Computed values

At the rev-vdW-DF2 level, the reaction star-C4* → CCC* + C* on Si-terminated IrSi(011) (axes b < a < c) (star-C4: three bare carbon atoms around a fourth) (remark: this method missed its lab check) shows an activation barrier from the adsorbed reactant of 1.34 eV. According to optB88-vdW//rev-vdW-DF2, the reaction Co(tmeda)* → Co(CH3N(CH2)CH2CH2N(CH3)CH3)* + H* on Al/Co-terminated CoAl(110) (tmeda: tetramethylethylenediamine) (remark: the same calculation in rev-vdW-DF2 missed its lab check; the program warned about an electronic state) has an activation barrier from the adsorbed reactant of 1.02 eV. At the optB88-vdW//rev-vdW-DF2 level, the reaction CN* → C* + N* on Si-terminated Mo3Si(110) (remark: the same calculation in rev-vdW-DF2 missed its lab check; the barrier may be too low, as DFT didn't follow the whole path) shows an activation barrier from the adsorbed reactant of 1.08 eV. At the r2SCAN+rVV10//rev-vdW-DF2 level, Al(CH3)2* → Al(CH3)* + CH3* on Mo(321) (remark: the same calculation in rev-vdW-DF2 missed its lab check) shows an activation barrier from the adsorbed reactant of 0.06 eV. At the RPBE//rev-vdW-DF2 level, the reaction CH3C(C)C(C)CH3* → CH3C(C)CCH3* + C* on Ru(0001) shows an activation barrier from the adsorbed reactant of 1.36 eV. According to RPBE//rev-vdW-DF2, SiHF(ads) → SiF(ads) + H(ads) on the Ir(211) surface (remark: the saddle is mainly another motion than the bond's breaking) has an activation barrier from the adsorbed reactant of 0.17 eV. According to r2SCAN+rVV10//rev-vdW-DF2, the transfer of the cyclo[CCHCHCHCH] ligand from adsorbed Ti(cyclo[CCHCHCHCH])Cl3 to the N/Ti-terminated TiN(100) surface to leave adsorbed TiCl3 (remark: the same calculation in rev-vdW-DF2 missed its lab check; close to its periodic image, so may depend on the cell's size) has an activation barrier from the adsorbed reactant of 2.25 eV. According to RPBE//rev-vdW-DF2, CHNH2* → CHNH* + H* on Co/Si-terminated CoSi(100) has an activation barrier from the adsorbed reactant of 1.16 eV.